With DFT (PBEsol), we obtain for MgZn2CdO4 (Pmmm) a crystallographic density Dx of 6.528 g/cm³, an average nearest-neighbour interatomic distance of 2.131 Å, a lattice parameter a of 3.073 Å, a lattice constant b of 4.391 Å, a unit cell dimension c of 6.248 Å and an average nearest-neighbor distance around Cd (CN = 6) of 2.276 Å.

Calculations on In2Al2SeS3 (#8) with r2SCAN meta-GGA yield a crystallographic density Dx of 3.565 g/cm³, an average nearest-neighbour interatomic distance of 2.392 Å, a lattice parameter a of 10.79 Å, a lattice constant b of 5.817 Å, a unit cell dimension c of 6.824 Å and a β angle of the conventional unit cell of 93.74 °.